anisotropic Eliashberg theory in PBEsol predicts that PdRhZrSc (No. 216) has a superconducting temperature by anisotropic Eliashberg theory of 4.3 K.
r²SCAN predicts that PdK2Se2 (No. 36) has a volume of 27.9 Å³/atom.
r²SCAN predicts that TiTl4O4 (No. 88) has an electron effective mass of 0.71 m_e.
r²SCAN predicts that BaLiBr3 (No. 63) has a formation energy of -2.20 eV/atom.
PBEsol predicts that SrIn2Pb2 (I4/mmm) has a density of 7.71 g/cm³ and a states at Fermi level of 0.54 per eV per atom.
r²SCAN gives ZrK2O3 (No. 63) (remark: or more) a hole mass in the heaviest direction of 50 mₑ.
HSE06 gives Sn3O4 (No. 12) a calculated band gap of 1.88 eV. When Sn3O4 (phase not stated) is measured, the optical gap is 2.62 eV (hydrothermally grown microspheres).
r²SCAN gives Cu2Sr3S2F4 (No. 166) a magnetic moment of 0.00 μB/atom.